Computed values

tetragonal Mn$_5$Sb$_4$ [#87] by r2SCAN meta-GGA → distance between the nearest manganese and antimony atoms 2.74 Å
orthorhombic Cl$_6$Cs$_2$FePb [#71] by HSE06 hybrid DFT → calculated direct gap E$_g$^dir 3.61 eV, calculated band gap in the presence of spin-orbit coupling 3.39 eV
orthorhombic CdCsGdTe$_3$ [#63] by r2SCAN+rVV10 → magnitude of the Gd quadrupole coupling constant 209 MHz, frequency of the uppermost Gd NQR line 105 MHz, main component V$_{zz}$ of the EFG tensor at Cd -5.19 ×10²¹ V/m², quadrupole asymmetry parameter for cadmium 0.35
orthorhombic Ga$_{10}$La$_3$Pd [#47] by r2SCAN meta-GGA → 5d orbital population per La atom (occupied states) 2.1, occupied La 5d band centre relative to E$_F$ -2.19 eV, 4f orbital population per La atom (occupied states) 0.1, occupied La 4f band centre relative to E$_F$ -1.57 eV, 4d orbital population per Pd atom (occupied states) 9.2, occupied Pd 4d band centre relative to E$_F$ -4.09 eV
triclinic C$_{11}$H$_8$N$_4$O$_7$ [#2] by r2SCAN+rVV10 shifted to the HSE06 gap → refractive index at 589 nm for light polarized at 21° to a 1.56, n (λ = 589 nm, E at 29° to b) 2.12, refractive index at 39° from [001] at a wavelength of 589 nm 2.42
Ti2FeCoIr2Al2 [P-4m2] by r2SCAN meta-GGA → cell volume per atom 13.3 Å3/atom
La8Rh3Ir [Cm], 193Ir Mössbauer spectrum by r2SCAN meta-GGA → δ(Ir) relative to metallic Ir 3.22 mm/s
tetragonal AuGaRh$_2$ [#123] by HSE06 hybrid DFT → calculated band-gap energy 0.00 eV
Al5O6(BO3) [Cmc21] by r2SCAN meta-GGA → c-axis electron effective mass 0.48 m0, m$_e$* along b 0.50 m0, m$_e$* along a 0.52 m0
tetragonal AgNi$_4$Sc$_5$ [#123] by r2SCAN meta-GGA → shear modulus of elasticity 41.5 GPa, Young's modulus 110 GPa, negative ratio of transverse to axial strain 0.33, crystallographic density D$_x$ 5.74 g/cc, modulus of hydrostatic compression 108 GPa, elastic anisotropy index Aᵁ 0.13
monoclinic Mo$_6$Nb$_2$V$_3$ [#12] by r2SCAN meta-GGA → 4d orbital population per Nb atom (occupied states) 4.3, occupied Nb 4d band centre relative to E$_F$ -2.02 eV, 3d orbital population per V atom (occupied states) 3.8, occupied V 3d band centre relative to E$_F$ -1.49 eV, 4d orbital population per Mo atom (occupied states) 5.2, occupied Mo 4d band centre relative to E$_F$ -2.45 eV
rhombohedral O$_6$PuW [#148] by r2SCAN shifted to the HSE06 gap → n$_{⊥c}$ (λ = 589 nm) 2.85, n (E ∥ c, λ = 589 nm) 2.78
monoclinic AtLi$_2$Na$_3$O$_6$ [#12] by HSE06 hybrid DFT → calculated direct gap E$_g$^dir 3.07 eV, calculated band gap in the presence of spin-orbit coupling 2.92 eV, calculated direct band gap with SOC 3.11 eV
tetragonal Fe$_5$Nb$_4$Zn [#123] by r2SCAN meta-GGA → main component V$_{zz}$ of the EFG tensor at Zn -1.75 ×10²¹ V/m², quadrupole asymmetry parameter for zinc 0.00, magnitude of the Zn quadrupole coupling constant 5.15 MHz, frequency of the uppermost Zn NQR line 1.54 MHz
Cu3Mn3Te2O16 [Cm] by r2SCAN+U → cell volume per atom 11.1 Å3/atom
hexagonal AuBaGaPt$_3$ [#187] by r2SCAN meta-GGA → reflectance at 450 nm 51 %, reflectance at 550 nm 56 %, reflectance at 633 nm 58 %, reflectance at 650 nm 59 %
trigonal BiCaF$_6$Li [#163] by r2SCAN shifted to the HSE06 gap + spin-orbit coupling → threshold energy for direct absorption of 1 per micrometer 5.62 eV, calculated E$_{onset}$ − E$_g$ 0.01 eV, threshold energy for direct absorption of 10 per micrometer 5.67 eV, 589 nm absorption coefficient due to k-conserving transitions 0.00 per μm, ideal solar cell efficiency for a 0.5 μm thick absorber with direct absorption only 0.0 %
monoclinic Cl$_4$CoKTl [#11] by r2SCAN+U+rVV10 → main component V$_{zz}$ of the EFG tensor at Co 1.08 ×10²¹ V/m², quadrupole asymmetry parameter for cobalt 0.30, magnitude of the Co quadrupole coupling constant 11.0 MHz, frequency of the uppermost Co NQR line 2.33 MHz
MnFeIr2 [P4/mmm] by r2SCAN meta-GGA → density of states at the Fermi level 0.43 per eV per atom
cubic CrMnPtZn [#216] by r2SCAN meta-GGA → 3d orbital population per Zn atom (occupied states) 10, occupied Zn 3d band centre relative to E$_F$ -7.60 eV
monoclinic Al$_2$Si$_4$W$_3$ [#5] by r2SCAN meta-GGA → colour parameter L* 74, CIELAB a* -1, CIELAB yellow-blue coordinate b* 0.00, C* 1
tetragonal HfIr$_5$Sc$_4$ [#123] by r2SCAN meta-GGA → interband part of Im ε(ω) at a photon energy of 3 eV 9.0, interband part of Im ε(ω) at a photon energy of 5 eV 18
trigonal Al$_2$Cs$_2$O$_7$Sb$_2$ [#164] by r2SCAN meta-GGA → avg. Bader vol. (Cs) 33.4 Å³, avg. Bader vol. (Al) 3.6 Å³, avg. Bader vol. (Sb) 26.0 Å³, avg. Bader vol. (O) 17.9 Å³
monoclinic AlO$_8$VW$_2$ [#13] by r2SCAN+U → cell volume per atom 10.4 Å3/atom